compound	space group	system	theory	remark	result
BaYZn2Ge2(11-20)	P-3m1, trigonal	8.5 Å film	rev-vdW-DF2	-	work function 3.53 eV
NaAu3HfTe4	P-43m, cubic	neutral Va(Te) center, 36-atom cell, from the pure elements	HSE	doubtful: it includes the strain energy of another functional's geometry	formation energy 2.70 eV
B8C4Se3S	C2, monoclinic	-	GGA-PBEsol	-	formation energy -0.02 eV per atom
Sr6HfO8	Fm-3m	-	r²SCAN	-	lattice constant a 10.14 Å; density 5.298 g/cm³; mean distance to the nearest neighbour 2.341 Å; mean distance from Sr to its 6 nearest neighbours 2.558 Å
Rb2NaMgF6	I4/mmm, tetragonal	Ba(Rb) center, 1 in 6	r²SCAN	-	lattice constant a 5.936 Å; lattice constant c 8.400 Å; mean distance from the doped site to its 12 nearest neighbours 2.877 Å; change in volume per atom -1.376 %
Cr5Al	Cmmm, orthorhombic	-	BLYP	doubtful	density of states within about 0.2 eV of the Fermi level 0.388 states/eV per atom; spin polarisation near the Fermi level 1.87 %; largest spin moment on one atom 1.824 μB
Cs2TcBr6	Fm-3m	(110) surface, 7.4 Å film	HSE	-	work function 5.71 eV
La2Cd3Ga2	C2/m, monoclinic	-	SevenNet-0 (machine-learned potential)	-	volume 25.0 Å³ per atom